Computed values

At the HSE06 level, a dangling bond on a Ga atom back-bonded to two As and one O, near the interface between Al₂O₃ and GaAs(001) terminated by Ga (0.5 Å into the GaAs from interface 2, the lower cation-terminated (001) face of GaAs against Al2O3, total charge +1, reaction: Ga-H + H in a bond of the channel → bare Ga + H2) (remark: one path at one site in one model; the bonds that change differ from those named; not checked against measurements) shows a ΔE of the transition state vs. lone neutral DB, free H₂ and one hole at E_VBM(GaAs) of 0.45 eV and a product-state energy referenced to the neutral dangling bond alone, gaseous H₂ and a hole at the valence band edge of GaAs of -0.71 eV.